Relaxed structures from a DFT study of atomic N adsorbed on Ru(0001) precovered with 1.3 dmpd per nm²

They can include metastable forms and reference structures, such as a clean host or a free molecule. Learned potentials proposed many of the starting structures, and made any amorphous part.

A slab (C14H22NRu100), relaxed in rev-vdW-DF2 with the first 50 atoms held:
137
Lattice="13.5531 0 0 -6.7765 11.7373 0 0 0 25" pbc="T T F"
Ru 0 1.565 6
Ru 2.711 1.565 6
Ru 5.421 1.565 6
Ru 8.132 1.565 6
Ru 10.842 1.565 6
Ru -1.355 3.912 6
Ru 1.355 3.912 6
Ru 4.066 3.912 6
Ru 6.777 3.912 6
Ru 9.487 3.912 6
Ru -2.711 6.26 6
Ru 0 6.26 6
Ru 2.711 6.26 6
Ru 5.421 6.26 6
Ru 8.132 6.26 6
Ru -4.066 8.607 6
Ru -1.355 8.607 6
Ru 1.355 8.607 6
Ru 4.066 8.607 6
Ru 6.776 8.607 6
Ru -5.421 10.955 6
Ru -2.711 10.955 6
Ru 0 10.955 6
Ru 2.711 10.955 6
Ru 5.421 10.955 6
Ru 1.355 0.782 8.138
Ru 4.066 0.782 8.138
Ru 6.777 0.782 8.138
Ru 9.487 0.782 8.138
Ru 12.198 0.782 8.138
Ru 0 3.13 8.138
Ru 2.711 3.13 8.138
Ru 5.421 3.13 8.138
Ru 8.132 3.13 8.138
Ru 10.843 3.13 8.138
Ru -1.355 5.477 8.138
Ru 1.355 5.477 8.138
Ru 4.066 5.477 8.138
Ru 6.777 5.477 8.138
Ru 9.487 5.477 8.138
Ru -2.711 7.825 8.138
Ru 0 7.825 8.138
Ru 2.711 7.825 8.138
Ru 5.421 7.825 8.138
Ru 8.132 7.825 8.138
Ru -4.066 10.172 8.138
Ru -1.355 10.172 8.138
Ru 1.355 10.172 8.138
Ru 4.066 10.172 8.138
Ru 6.777 10.172 8.138
Ru 10.845 1.562 10.239
Ru 4.063 3.91 10.224
Ru 8.134 6.261 10.248
Ru 1.362 8.598 10.233
Ru -0.008 1.558 10.283
Ru 2.703 1.575 10.28
Ru 5.425 1.553 10.29
Ru 8.136 1.566 10.289
Ru -1.361 3.913 10.283
Ru 1.371 3.916 10.274
Ru 6.772 3.93 10.278
Ru 9.494 3.914 10.294
Ru 5.417 6.25 10.262
Ru -2.707 6.262 10.273
Ru -0.006 6.251 10.279
Ru 2.717 6.259 10.275
Ru -4.064 8.617 10.28
Ru -1.349 8.619 10.283
Ru 4.063 8.6 10.272
Ru 6.777 8.606 10.283
Ru 0.01 10.95 10.262
Ru -5.422 10.955 10.268
Ru -2.72 10.954 10.252
Ru 2.707 10.96 10.281
Ru 5.425 10.966 10.293
Ru 1.323 0.809 12.33
Ru 2.687 3.121 12.348
Ru 5.44 3.109 12.34
Ru 8.076 3.126 12.322
Ru 0.059 3.172 12.325
Ru -1.355 5.473 12.34
Ru 1.333 5.463 12.322
Ru -2.68 7.804 12.32
Ru -0.004 7.799 12.347
Ru 2.724 7.841 12.336
Ru 5.402 7.864 12.343
Ru 4.095 10.113 12.319
Ru 6.78 10.178 12.341
Ru 12.276 0.743 12.411
Ru 4.037 0.793 12.352
Ru 6.812 0.82 12.352
Ru 9.44 0.765 12.389
Ru 10.855 3.211 12.405
Ru 4.036 5.486 12.427
Ru 9.528 5.467 12.368
Ru 8.153 7.858 12.363
Ru -4.105 10.161 12.362
Ru 1.389 10.175 12.427
Ru 6.824 5.472 12.474
Ru -1.396 10.173 12.469
N 10.854 1.569 13.403
C 4.235 4.06 14.121
C 8.135 6.308 14.098
C 1.166 8.779 14.147
C -2.726 11.008 14.086
H 4.091 0.398 14.315
H 5.152 3.387 14.26
H 8.088 7.426 14.346
H 0.247 8.113 14.282
C 5.695 6.111 14.374
C -0.28 10.838 14.367
H 6.545 0.212 14.509
C 4.395 5.45 14.545
H 9.126 5.913 14.451
H 5.647 7.219 14.527
C 1.02 10.178 14.542
H -3.713 10.622 14.459
H 3.362 3.538 14.565
C 6.999 5.513 14.585
H 2.034 8.262 14.592
C -1.581 10.236 14.585
H 8.139 3.779 15.193
H -2.683 8.482 15.201
H 8.846 0.155 15.344
H 2.391 5.729 15.326
H 3.035 10.402 15.301
C 7.284 4.383 15.541
C 3.427 6.033 15.542
H 3.484 7.132 15.54
C 2.024 10.8 15.479
C -1.854 9.117 15.557
H 6.428 3.715 15.688
H -0.985 8.475 15.738
H 7.549 4.806 16.528
H -2.153 9.552 16.529
H 1.747 10.595 16.53
H 3.684 5.694 16.564

A slab (C14H22NRu100), relaxed in rev-vdW-DF2 with the first 50 atoms held:
137
Lattice="13.5531 0 0 -6.7765 11.7373 0 0 0 25" pbc="T T F"
Ru 0 1.565 6
Ru 2.711 1.565 6
Ru 5.421 1.565 6
Ru 8.132 1.565 6
Ru 10.842 1.565 6
Ru -1.355 3.912 6
Ru 1.355 3.912 6
Ru 4.066 3.912 6
Ru 6.777 3.912 6
Ru 9.487 3.912 6
Ru -2.711 6.26 6
Ru 0 6.26 6
Ru 2.711 6.26 6
Ru 5.421 6.26 6
Ru 8.132 6.26 6
Ru -4.066 8.607 6
Ru -1.355 8.607 6
Ru 1.355 8.607 6
Ru 4.066 8.607 6
Ru 6.776 8.607 6
Ru -5.421 10.955 6
Ru -2.711 10.955 6
Ru 0 10.955 6
Ru 2.711 10.955 6
Ru 5.421 10.955 6
Ru 1.355 0.782 8.138
Ru 4.066 0.782 8.138
Ru 6.777 0.782 8.138
Ru 9.487 0.782 8.138
Ru 12.198 0.782 8.138
Ru 0 3.13 8.138
Ru 2.711 3.13 8.138
Ru 5.421 3.13 8.138
Ru 8.132 3.13 8.138
Ru 10.843 3.13 8.138
Ru -1.355 5.477 8.138
Ru 1.355 5.477 8.138
Ru 4.066 5.477 8.138
Ru 6.777 5.477 8.138
Ru 9.487 5.477 8.138
Ru -2.711 7.825 8.138
Ru 0 7.825 8.138
Ru 2.711 7.825 8.138
Ru 5.421 7.825 8.138
Ru 8.132 7.825 8.138
Ru -4.066 10.172 8.138
Ru -1.355 10.172 8.138
Ru 1.355 10.172 8.138
Ru 4.066 10.172 8.138
Ru 6.777 10.172 8.138
Ru 0.006 1.565 10.227
Ru 0 6.26 10.229
Ru 6.781 8.604 10.244
Ru 2.722 1.568 10.276
Ru 5.415 1.567 10.266
Ru 8.126 1.565 10.279
Ru 10.845 1.554 10.278
Ru -1.354 3.913 10.287
Ru 1.356 3.92 10.294
Ru 4.066 3.913 10.274
Ru 6.782 3.905 10.254
Ru 9.485 3.911 10.287
Ru -2.705 6.251 10.29
Ru 2.703 6.252 10.286
Ru 5.422 6.255 10.274
Ru 8.139 6.258 10.277
Ru -4.077 8.601 10.275
Ru -1.345 8.599 10.298
Ru 1.349 8.598 10.293
Ru 4.072 8.61 10.28
Ru -5.432 10.947 10.274
Ru -2.715 10.947 10.274
Ru 0.002 10.949 10.267
Ru 2.702 10.955 10.269
Ru 5.426 10.963 10.263
Ru 4.035 0.743 12.343
Ru 1.382 0.786 12.34
Ru 9.486 0.771 12.326
Ru -0.001 3.08 12.335
Ru 2.683 3.143 12.328
Ru 10.813 3.134 12.333
Ru 6.781 5.463 12.344
Ru 9.506 5.476 12.345
Ru -2.771 7.859 12.327
Ru 2.769 7.855 12.324
Ru 1.388 10.141 12.341
Ru -4.046 10.152 12.322
Ru 4.017 10.175 12.341
Ru 6.78 0.746 12.413
Ru 12.185 0.801 12.442
Ru 5.377 3.149 12.445
Ru 8.181 3.119 12.352
Ru -1.426 5.431 12.406
Ru 1.42 5.425 12.404
Ru 4.053 5.503 12.36
Ru 5.396 7.815 12.356
Ru 8.173 7.785 12.363
Ru 0.006 7.889 12.412
Ru -1.363 10.134 12.359
Ru 6.807 10.133 12.467
N -0.002 6.246 13.403
C 5.455 0.157 14.142
C -0.028 1.337 14.133
C 5.506 4.665 14.13
C 6.742 8.572 14.093
H 4.424 0.618 14.288
H 1.013 0.883 14.269
H 6.52 5.144 14.347
H 5.743 8.065 14.335
C 6.547 2.428 14.361
C 5.696 10.788 14.379
C 6.597 0.976 14.538
H 7.535 2.932 14.517
H 4.702 5.322 14.536
H 7.57 7.907 14.458
H 4.711 10.278 14.528
C 12.401 0.505 14.557
H -0.016 2.357 14.572
C 5.384 3.268 14.568
C 6.864 9.953 14.58
H -1.336 10.877 14.586
H 3.314 3.372 15.182
H -4.609 9.857 15.163
H 11.166 2.106 15.336
H 1.061 11.087 15.255
H 8.56 0.976 15.403
C 7.623 0.407 15.478
H 10.475 0.467 15.503
C 11.404 1.051 15.542
C 4.27 2.947 15.533
C -5.563 10.272 15.53
H 4.13 1.872 15.699
H -5.432 11.348 15.698
H 7.266 0.479 16.523
H 4.503 3.403 16.513
H 7.775 9.808 16.51
H 11.805 0.977 16.571

A slab (C14H22NRu100), relaxed in rev-vdW-DF2 with the first 50 atoms held:
137
Lattice="13.5531 0 0 -6.7765 11.7373 0 0 0 25" pbc="T T F"
Ru 0 1.565 6
Ru 2.711 1.565 6
Ru 5.421 1.565 6
Ru 8.132 1.565 6
Ru 10.842 1.565 6
Ru -1.355 3.912 6
Ru 1.355 3.912 6
Ru 4.066 3.912 6
Ru 6.777 3.912 6
Ru 9.487 3.912 6
Ru -2.711 6.26 6
Ru 0 6.26 6
Ru 2.711 6.26 6
Ru 5.421 6.26 6
Ru 8.132 6.26 6
Ru -4.066 8.607 6
Ru -1.355 8.607 6
Ru 1.355 8.607 6
Ru 4.066 8.607 6
Ru 6.776 8.607 6
Ru -5.421 10.955 6
Ru -2.711 10.955 6
Ru 0 10.955 6
Ru 2.711 10.955 6
Ru 5.421 10.955 6
Ru 1.355 0.782 8.138
Ru 4.066 0.782 8.138
Ru 6.777 0.782 8.138
Ru 9.487 0.782 8.138
Ru 12.198 0.782 8.138
Ru 0 3.13 8.138
Ru 2.711 3.13 8.138
Ru 5.421 3.13 8.138
Ru 8.132 3.13 8.138
Ru 10.843 3.13 8.138
Ru -1.355 5.477 8.138
Ru 1.355 5.477 8.138
Ru 4.066 5.477 8.138
Ru 6.777 5.477 8.138
Ru 9.487 5.477 8.138
Ru -2.711 7.825 8.138
Ru 0 7.825 8.138
Ru 2.711 7.825 8.138
Ru 5.421 7.825 8.138
Ru 8.132 7.825 8.138
Ru -4.066 10.172 8.138
Ru -1.355 10.172 8.138
Ru 1.355 10.172 8.138
Ru 4.066 10.172 8.138
Ru 6.777 10.172 8.138
Ru 10.845 1.567 10.235
Ru 5.422 6.254 10.224
Ru -5.428 10.942 10.231
Ru 0.002 1.559 10.276
Ru 2.703 1.559 10.264
Ru 5.429 1.563 10.251
Ru 8.14 1.561 10.287
Ru -1.365 3.909 10.296
Ru 1.361 3.923 10.276
Ru 4.061 3.899 10.287
Ru 6.778 3.926 10.275
Ru 9.5 3.907 10.285
Ru -2.708 6.263 10.266
Ru -0.001 6.266 10.278
Ru 2.712 6.275 10.278
Ru 8.125 6.262 10.275
Ru -4.058 8.597 10.281
Ru -1.357 8.608 10.277
Ru 1.352 8.602 10.251
Ru 4.073 8.591 10.264
Ru 6.774 8.607 10.275
Ru -2.712 10.966 10.283
Ru -0.002 10.963 10.277
Ru 2.711 10.96 10.296
Ru 5.426 10.96 10.284
Ru 0.037 3.183 12.318
Ru 2.685 3.164 12.345
Ru 8.107 3.194 12.314
Ru 1.349 5.436 12.329
Ru -1.354 5.474 12.342
Ru 4.062 5.456 12.338
Ru 6.808 5.466 12.345
Ru 9.495 5.486 12.341
Ru -2.704 7.825 12.336
Ru 8.158 7.811 12.323
Ru -4.055 10.141 12.349
Ru -1.383 10.148 12.32
Ru 4.091 10.133 12.333
Ru 6.762 10.187 12.341
Ru 9.412 0.744 12.402
Ru 1.328 0.784 12.428
Ru 6.822 0.779 12.368
Ru 12.244 0.752 12.386
Ru 5.454 3.14 12.355
Ru 10.84 3.216 12.411
Ru -0.04 7.814 12.366
Ru 5.458 7.831 12.427
Ru 1.337 10.195 12.362
Ru 4.106 0.784 12.461
Ru 2.677 7.827 12.486
N 10.831 1.56 13.398
C 5.435 1.626 14.097
C 5.25 6.409 14.124
C 1.334 8.618 14.106
C -5.236 11.148 14.157
H 5.392 2.753 14.322
H 4.336 5.731 14.257
H -4.32 10.483 14.29
C 2.984 1.468 14.358
C 3.774 8.448 14.383
H 1.372 9.732 14.353
C 1.684 0.813 14.54
H 6.414 1.243 14.485
H 2.942 2.581 14.495
C 5.082 7.798 14.546
H 0.343 8.215 14.454
H 3.812 9.557 14.531
C 4.281 0.861 14.581
H 6.125 5.89 14.569
C 2.477 7.836 14.597
H -6.107 10.635 14.6
H 1.374 6.075 15.193
H -1.429 10.819 15.193
H -0.33 1.043 15.306
H 0.627 2.542 15.294
H 7.085 8.087 15.327
C 0.679 1.453 15.464
C 2.211 6.699 15.548
C 6.048 8.39 15.54
H 5.989 9.489 15.53
C -2.233 11.48 15.558
H 3.082 6.053 15.705
H -3.117 10.864 15.762
H 4.873 0.178 16.519
H 0.966 1.288 16.52
H 1.928 7.116 16.532
H 5.792 8.057 16.563

A slab (C14H22NRu100), relaxed in rev-vdW-DF2 with the first 50 atoms held:
137
Lattice="13.5531 0 0 -6.7765 11.7373 0 0 0 25" pbc="T T F"
Ru 0 1.565 6
Ru 2.711 1.565 6
Ru 5.421 1.565 6
Ru 8.132 1.565 6
Ru 10.842 1.565 6
Ru -1.355 3.912 6
Ru 1.355 3.912 6
Ru 4.066 3.912 6
Ru 6.777 3.912 6
Ru 9.487 3.912 6
Ru -2.711 6.26 6
Ru 0 6.26 6
Ru 2.711 6.26 6
Ru 5.421 6.26 6
Ru 8.132 6.26 6
Ru -4.066 8.607 6
Ru -1.355 8.607 6
Ru 1.355 8.607 6
Ru 4.066 8.607 6
Ru 6.776 8.607 6
Ru -5.421 10.955 6
Ru -2.711 10.955 6
Ru 0 10.955 6
Ru 2.711 10.955 6
Ru 5.421 10.955 6
Ru 1.355 0.782 8.138
Ru 4.066 0.782 8.138
Ru 6.777 0.782 8.138
Ru 9.487 0.782 8.138
Ru 12.198 0.782 8.138
Ru 0 3.13 8.138
Ru 2.711 3.13 8.138
Ru 5.421 3.13 8.138
Ru 8.132 3.13 8.138
Ru 10.843 3.13 8.138
Ru -1.355 5.477 8.138
Ru 1.355 5.477 8.138
Ru 4.066 5.477 8.138
Ru 6.777 5.477 8.138
Ru 9.487 5.477 8.138
Ru -2.711 7.825 8.138
Ru 0 7.825 8.138
Ru 2.711 7.825 8.138
Ru 5.421 7.825 8.138
Ru 8.132 7.825 8.138
Ru -4.066 10.172 8.138
Ru -1.355 10.172 8.138
Ru 1.355 10.172 8.138
Ru 4.066 10.172 8.138
Ru 6.777 10.172 8.138
Ru 5.425 1.566 10.223
Ru 1.358 3.916 10.248
Ru 9.493 3.904 10.248
Ru -4.06 8.62 10.232
Ru 2.714 10.955 10.227
Ru 0.009 1.569 10.28
Ru 2.723 1.566 10.264
Ru 8.135 1.553 10.292
Ru 10.839 1.562 10.283
Ru -1.365 3.908 10.282
Ru 4.053 3.904 10.279
Ru 6.782 3.925 10.289
Ru 2.705 6.249 10.275
Ru -2.72 6.254 10.281
Ru -0.001 6.261 10.276
Ru 5.416 6.258 10.275
Ru 8.13 6.268 10.264
Ru -1.345 8.607 10.277
Ru 1.354 8.611 10.283
Ru 4.066 8.617 10.293
Ru 6.779 8.604 10.266
Ru -5.418 10.95 10.275
Ru 5.413 10.948 10.29
Ru -2.717 10.96 10.28
Ru 0.001 10.955 10.291
Ru 1.333 0.739 12.343
Ru 6.732 0.799 12.33
Ru 12.263 0.816 12.324
Ru 5.435 3.142 12.337
Ru -1.348 5.51 12.319
Ru 4.102 5.509 12.333
Ru 6.731 5.482 12.345
Ru -2.684 7.826 12.345
Ru 0.003 7.824 12.339
Ru 2.715 7.753 12.326
Ru 5.39 7.835 12.333
Ru -4.088 10.173 12.34
Ru -1.332 10.155 12.329
Ru 6.748 10.189 12.334
Ru 4.083 0.748 12.442
Ru 9.486 0.815 12.384
Ru -0.04 3.127 12.364
Ru 8.139 3.094 12.361
Ru 10.868 3.087 12.37
Ru 1.346 5.519 12.368
Ru 8.115 7.84 12.415
Ru 1.282 10.123 12.403
Ru 4.137 10.126 12.41
Ru 2.693 3.164 12.468
Ru 9.506 5.445 12.462
N 2.706 10.934 13.407
C 5.195 1.646 14.139
C 1.31 3.904 14.094
C 9.436 3.889 14.105
C -4.145 8.373 14.131
H 5.315 2.775 14.273
H 0.366 3.308 14.345
H 8.441 3.361 14.331
H -3.109 7.915 14.277
C 2.691 1.881 14.379
C 8.348 6.093 14.356
H 1.752 1.29 14.524
H 10.259 3.236 14.493
H 1.159 4.958 14.455
H 7.362 5.574 14.493
C 8.266 7.548 14.528
C 3.91 1.083 14.555
H 6.085 1.151 14.58
C 2.564 3.31 14.582
C 9.521 5.273 14.585
H -4.136 9.389 14.568
H -1.956 5.247 15.195
H 3.531 5.153 15.174
H 6.248 7.605 15.301
H 7.063 9.184 15.278
H -2.103 10.95 15.345
C 3.404 4.119 15.537
C 7.217 8.108 15.453
C -2.932 5.61 15.56
H -3.866 11.189 15.551
C -2.888 11.693 15.555
H 4.398 3.69 15.71
H -2.844 6.684 15.761
H 2.889 4.164 16.514
H 10.412 5.108 16.523
H 7.516 7.963 16.508
H 4.05 0.35 16.576
